First-principles data

DFT-HSE06 gives C14 SrMg<sub>2</sub> (P6<sub>3</sub>/mmc) (r2SCAN structure) a mean Fermi velocity of 6.06 ×10⁵ m/s.

LAK predicts that Chevrel-phase YMo6S8 (R-3) (r2SCAN structure) has a mean Fermi velocity of 1.94 ×10⁵ m/s.

DFT-PBEsol gives Mg<sub>2</sub>Ir<sub>5</sub>GeB<sub>2</sub> (P4/mbm) (r2SCAN structure) a mean Fermi velocity of 7.57 ×10⁵ m/s.

DFT-r2SCAN gives orthorhombic SrNbO<sub>3</sub> (r2SCAN structure, axes a < c < b) a mean Fermi velocity of 6.57 ×10⁵ m/s.

LAK gives Ca2MgPt2 (Immm) (r2SCAN structure, axes a < b < c) a mean Fermi velocity of 7.70 ×10⁵ m/s.

DFT-r2SCAN predicts that cubic SnP (r2SCAN structure) has a mean Fermi velocity of 14.5 ×10⁵ m/s.

r2SCAN + spin-orbit coupling predicts that SrAlGe (P-6m2) (r2SCAN structure) (remark: the lattice has imaginary phonons at 295 K in one or more functionals) has a mean Fermi velocity of 6.56 ×10⁵ m/s.

DFT-r2SCAN gives Zr<sub>2</sub>CS MAX phase (r2SCAN structure) a mean Fermi velocity of 6.41 ×10⁵ m/s.

DFT-HSE06 predicts that Cu<sub>4</sub>Al (P2<sub>1</sub>3) (r2SCAN structure) has a mean Fermi velocity of 6.99 ×10⁵ m/s.

DFT-HSE06 gives LuAu4 (I4/m) (r2SCAN structure) a mean Fermi velocity of 10.2 ×10⁵ m/s.

DFT-HSE06 gives NbIrSi (Pnma) (r2SCAN structure, axes b < a < c) a mean Fermi velocity of 3.99 ×10⁵ m/s.

DFT-HSE06 gives β-Ca (r2SCAN structure) (remark: the lattice has imaginary phonons at 295 K in one or more functionals) a mean Fermi velocity of 7.16 ×10⁵ m/s.